{"formula": "elemental silicon (Si)", "case": "point defect Co_{i}, lowest-energy state along the hop path", "xc": "DFT-PBEsol", "remark": "the same calculation in r2SCAN missed its lab check", "relaxation volume (charge +1, Fermi level at the valence band top) [Å³]": 0.2, "relaxation volume (charge +1, Fermi level at the conduction band bottom) [Å³]": -2.8}